DFT results

compound, space group, system, method, ΔH_f of the defect at E_F = E_VBM + E_g/2 in its most favorable growth limit [eV]
cubic Be3ZnSe4, #215, Na_Zn defect, "the study of a defect (r2SCAN, against HSE06's band edges, with one trapped carrier's self-interaction removed)", 0.84